At the DFT-PBEsol level, Sc2YN3 in I4/mmm (-0.8% biaxial strain in the (001) plane) shows a unit-cell edge length a of 3.248 Å, a unit-cell parameter c of 13.85 Å, a mass density of 5.022 g cm⁻³, an avg. NN distance r$_{NN}$ of 2.214 Å, a smallest first-neighbour distance of yttrium of 2.296 Å and a d$_{max}$ from Y to its first coordination shell of 2.384 Å.
According to DFT-r2SCAN, a sheet of NiFePBr (in-plane uniaxial ε = +1.6%, ⊥ shortest lattice translation) (remark: doubtful) has an E$_{vac}$ − E$_{F}$ of 4.87 eV.
At the SevenNet-0 (machine-learned potential) level, rocksalt hafnium nitride shows a highest Γ-point phonon frequency of the simulation cell of 345.7 cm⁻¹.
At the DFT (LDA) level, Rb$_{2}$As$_{3}$ in No. 69 (remark: doubtful: it includes the strain energy of another functional's geometry) shows a ΔH$_{f}$ of -0.37 eV/atom.
According to DFT-r2SCAN, ZrTi$_{2}$VSi$_{4}$ in No. 25 (at a pressure of 16 GPa) has a calculated band gap of 0.00 eV.
According to r²SCAN+SOC, LiZnAuSn in No. 216 has a mean density of states in a window of roughly ±0.2 eV centred on E$_{F}$ of 0.219 states/eV per atom and a mean carrier speed at the Fermi energy of 10.52 10⁵ m/s.
At the SevenNet-0 (machine-learned potential) level, HfTaGe2Si2 in C2 shows a ΔH$_{f}$ of -0.42 eV/atom.
According to DFT-PBE, Ta3O7F in Cmmm has an average volume per atom of 12.4 A^3/atom.
At the PET-OMat-S (machine-learned potential) level, Co3PtSi4 in R3 (remark: without LO-TO splitting) shows a highest phonon wavenumber at q = 0 (without LO–TO splitting) of 393 cm⁻¹.
According to DFT-PBEsol, Lu$_{2}$AsPO$_{8}$ in No. 119 (remark: without LO-TO splitting) has a highest phonon wavenumber at q = 0 (without LO–TO splitting) of 1024 cm⁻¹.
According to WC, hexagonal lanthanum chloride (remark: doubtful) has a m$_{h}$* (harmonic average over directions) of 1.738 m0.
At the rSCAN level, Sr$_{2}$MnO$_{3}$Cl in No. 129 (FM spin arrangement) (remark: doubtful: it includes the strain energy of another functional's geometry) shows a ΔH$_{f}$ of -2.77 eV/atom.
According to DFT-PBEsol, AgInSTe in No. 24 (-2.25% [010] uniaxial strain) (remark: doubtful: the gap is so narrow that the bands may be crossed or inverted) has a calculated E$_{g}$^dir of 0.138 eV.
According to SevenNet-l3i5 (machine-learned potential), MgCdZnO3 in Cm (+1.5% biaxial strain in the (001) plane) has an average volume per atom of 14.0 A^3/atom.
At the MACE-MPA-0 (machine-learned potential) level, SnPbTi2O6 in P4mm (remark: without LO-TO splitting) shows a highest phonon wavenumber at q = 0 (without LO–TO splitting) of 801 cm⁻¹.
According to DFT-PBE, HfZrSi$_{2}$O$_{8}$ in No. 38 has a m$_{h}$* (harmonic average over directions) of 1.450 m0.
At the DFT (LDA) level, Fe$_{3}$Ni$_{3}$Se$_{8}$ in No. 12 (under biaxial strain of -4.5% in the (001) plane, other dimensions fixed) (remark: doubtful) shows an elastic strain energy of 61.34 meV atom⁻¹.
At the vdW-DF-C09 level, Pt$_{4}$S$_{3}$Se$_{3}$Te$_{2}$ in No. 6 (+4.5% strain along the [100] axis, no transverse cell relaxation) shows an elastic strain energy of 5.371 meV atom⁻¹ and a longitudinal stress in uniaxial tension (+) or compression (−) of 1.735 GPa.
According to DFT-PBEsol, SrCaRu$_{2}$O$_{6}$ in No. 121 (+2% [100] uniaxial strain) has a calculated band gap of 0.00 eV.
At the DFT-PBE level, Mo6Co4Ni2B in Fd-3m shows a unit-cell edge length a of 10.90 Å.
According to DFT-r2SCAN, AuSbO$_{2}$ in No. 166 (at a pressure of 10 GPa) (remark: doubtful) has a mean density of states in a window of roughly ±0.2 eV centred on E$_{F}$ of 0.051 states/eV per atom.
At the WC level, CaCdPF in No. 129 shows a m$_{e}$* of 0.23 m0.
According to DFT-PBEsol, vacancy-ordered double perovskite rubidium hexabromoplatinate has an average volume per atom of 30.5 A^3/atom.
At the RPBE level, Rb$_{3}$Na$_{2}$Br$_{5}$ in No. 139 (under biaxial strain of +3% in the (001) plane) shows a m$_{e}$* of 0.43 m0.
According to Tersoff (force field), 3C-silicon carbide in No. 216 (under biaxial strain of +4.5% in the (001) plane) has an elastic strain energy of 51.12 meV atom⁻¹ and an average in-plane normal stress (+ tensile, − compressive) of 16.74 GPa.
According to DFT-PBEsol, EuGeN$_{2}$ in No. 156 has a total magnetic moment per atom of 1.67 μB/atom.
At the DFT-PBE level, cubic mercury telluride in No. 216 (-1.6% [110] uniaxial strain) shows an elastic strain energy of 1.025 meV atom⁻¹ and a longitudinal stress in uniaxial tension (+) or compression (−) of -0.571 GPa.
According to PBE+D3, alpha-sodium aluminate in No. 166 (under biaxial strain of -1.2% in the (0001) plane) (remark: doubtful) has a m$_{h}$* (harmonic average over directions) of 1.032 m0.
At the MACE-MPA-0 (machine-learned potential) level, SrFe$_{2}$ZrO$_{6}$ in No. 44 (under biaxial strain of +1% in the (001) plane) shows an elastic strain energy of 1.644 meV atom⁻¹ and an average in-plane normal stress (+ tensile, − compressive) of 2.168 GPa.
At the PW91 level, PtPd$_{2}$NiSi$_{4}$ in No. 6 (under biaxial strain of -0.8% in the (001) plane) shows a mean density of states in a window of roughly ±0.2 eV centred on E$_{F}$ of 0.288 states/eV per atom, an elastic strain energy of 1.433 meV atom⁻¹ and an average in-plane normal stress (+ tensile, − compressive) of -1.794 GPa.
At the DFT-PBEsol level, cubic indium nitride (at a pressure of 3 GPa) shows a H − H$_{WZ}$ of 11.21 meV atom⁻¹, a Hill shear modulus of 46.38 GPa and a VRH Young's modulus of 125.2 GPa.
At the DFT-PBE level, Rb$_{2}$AuInI$_{6}$ in No. 225 shows a ΔH$_{f}$ of -0.89 eV/atom.